{"compound": "zirconium orthosilicate (ZrSiO4)", "space_group": "I4_1/amd, No. 141", "system": "N_O-La_Zr, charge +1, spin 1/2, about C1 symmetry, nucleus: La with 7 O at 2.29 to 2.47 Å and 1 N at 2.64 Å, part of the defect, 2.64 Å from the atom with the most spin", "method": "DD-PBE0 on HSE06 geometries", "remark": "a lower, rearranged state exists", "Voronoi spin population of the atom [electrons]": 0.016}
{"compound": "SiH2(NHtBu)2 adsorbed on hydroxylated β-Ga2O3(010), with 5.8 terminal OH and 5.8 bridging OH per nm²", "system": "adsorbed as the whole molecule, 0.49 per square nanometre", "method": "RPBE-D3//r2SCAN+rVV10", "remark": "not checked against measurements", "E_ads (negative for stable adsorption) [eV]": -1.02}
{"compound": "bare (110)-oriented Mo", "system": "band of the symmetric Mo-Si stretch of SiH bonded to four Mo (one mode per cell) at the reacting site after the step SiH2Cl* → SiH2* + Cl* (earlier: SiH2Cl2 dissociates at its bond to Cl), cell area 1.1 nm²", "method": "rev-vdW-DF2", "remark": "such values missed their lab check in r2SCAN+rVV10; the product may have lower forms", "harmonic frequency [1/cm]": 365}
{"compound": "a-SiO2 (4.1 OH/nm²)", "system": "reaction (O)2SiH(NMe2)* + H2O → (O)2SiH(OH)* + HNMe2 (co-reactant's ligand exchange; following O-H* + SiH(NMe2)3 → O-SiH(NMe2)2* + HNMe2 and then O-H* + O-SiH(NMe2)2* → (O)2SiH(NMe2)* + HNMe2; the grafted Si is bonded to two O of the surface), 1.45 nm² supercell", "method": "transition-state theory on RPBE//r2SCAN+rVV10", "remark": "r2SCAN+rVV10 missed its lab check on barriers; one patch of a glass that a learned potential made", "log_10 r for barrier crossing from the gas phase (r in s⁻¹ per unoccupied site, p = 1 Torr, T = 100 °C)": -8.3, "log_10 r for barrier crossing from the gas phase (r in s⁻¹ per unoccupied site, p = 1 Torr, T = 200 °C)": -6.3, "log_10 r for barrier crossing from the gas phase (r in s⁻¹ per unoccupied site, p = 1 Torr, T = 300 °C)": -4.9, "log_10 r for barrier crossing from the gas phase (r in s⁻¹ per unoccupied site, p = 1 Torr, T = 400 °C)": -4.0}
{"compound": "amorphous oxide of Ga and Zn in the atomic ratio 2:1", "system": "O atom (bonded to 1 Ga and 3 Zn; 3.09 Å from the defect) at interstitial H (charge +1; as a hydroxyl; nearest metals Ga at 2.3 Å, Ga at 2.4 Å, Ga at 2.6 Å, Ga at 3.3 Å and Ga at 3.3 Å)", "method": "DFT-r2SCAN", "remark": "not checked against measurements; a learned potential made the glass; without the cell's charged background, about 0.2 eV higher per unit of positive charge; with the core hole its sign may differ", "initial-state O 1s core-level binding energy shift relative to the O average in the defect-free film [eV]": 0.43, "O 1s BE shift (initial state only, same atom, defective minus pristine) [eV]": 0.11}
{"compound": "monolayer CuBiP2S6 in the CuInP2S6 structure", "system": "in a form with the mobile ion in the middle plane, moved towards the phosphorus, on the polar form's lattice", "method": "DFT-r2SCAN", "remark": "not checked against measurements", "relative energy (polar phase taken as zero) [meV per 10-atom cell]": 268.37}
{"compound": "aqueous [TeO(H3SiO4)2(OH)3]⁻", "system": "octahedral, singlet, ligand bound by 2 O, protonated at O ×6; ligand, in any protonation state: silicate", "method": "ωB97M-V/SMD//B3LYP-D4 with no outer waters", "highest occupied molecular orbital (HOMO) energy [eV]": -10.619, "LUMO energy (may be a diffuse state) [eV]": -0.209, "implicit solvation energy [kJ mol⁻¹]": -326.8, "dipole moment relative to the centre of mass [D]": 5.83}
{"compound": "hydrogen-passivated Si0.5Ge0.5(100)-2×1 surface with a single H bonded to every dimer atom", "system": "etch step (*GeH)(*Si)2SiH + H2O2(g) → (*GeH)(*Si)SiH(OH) + *Si(OH) (H2O2 breaking the Si-Si back bond), Si site with initial bond lengths Si–H 1.49 Å, Si–Si 2.35 and 2.36 Å, Si–Ge 2.46 Å, cleavage of the 2.36 Å bond, 1.22 nm² surface cell", "method": "HSE06-D3(BJ)//r2SCAN+rVV10", "remark": "not checked against measurements; one random arrangement of the alloy", "product energy relative to the separated reactants [eV]": -4.08}